Simulation summary

[DFT-r2SCAN] Co7Ir [I4/mmm]: calculated band gap = 0.00 eV
[DFT-PBEsol] RuCu3Al6 [P3m1], applied [1-100]–[0001] shear of +3.6%: density of states within about 0.2 eV of the Fermi level = 0.206 states/eV per atom, energy relative to the unstrained cell = 4.437 meV/atom, shear stress = 2.645 GPa
[EAM (force field)] Mo2Co2Al [Immm] (remark: doubtful: the cell is unstable against strain in DFT): bulk modulus = 191 GPa
[vdW-DF3-opt1] hexagonal WSi2, uniaxial strain ∥ [0001]: -1%: calculated band gap = 0.00 eV; vs measured: WSi2 (hexagonal, P6222): band gap 0.4 eV (film, from temperature dependence of resistivity, resistivity versus temperature)
[optB88-vdW] Al2GeSe [I-42d], biaxially strained by -0.8% in the (001) plane: hole mass (harmonic mean over directions) = 0.532 m_e, energy relative to the unstrained cell = 0.797 meV/atom, mean in-plane stress, positive in tension = -0.654 GPa
[DFT-r2SCAN] BiCsSe2 [R-3m]: elastic constant C33 = 63.27 GPa, elastic constant C44 = 22.26 GPa, Poisson's ratio (Hill average) = 0.264, longitudinal speed of sound in a polycrystal = 3.157 km/s, transverse speed of sound in a polycrystal = 1.788 km/s, elastic Debye temperature = 182.2 K
[r2SCAN+D3(BJ)-ATM] C8H10FNO [P-1]: mean electron effective mass = 2.96 m_e
[DD-r2SCANH] CsZnCdBO3Cl2 [R3], under 0.5 GPa pressure: calculated band gap = 7.09 eV
[DFT-PBEsol] Cd3Zn2Se2Te3 [Imm2]: mean electron effective mass = 0.06 m_e
[DFT-HSE06] In2TiN3 [Cmmm]: formation energy = -0.17 eV/atom
[DFT-HSE06] ZnWO4 [I41/a]: calculated smallest direct gap = 3.818 eV
[DFT-r2SCAN] Fe2VCSn [P4/mmm] (remark: not the ground state): net magnetic moment = 0.94 μB/atom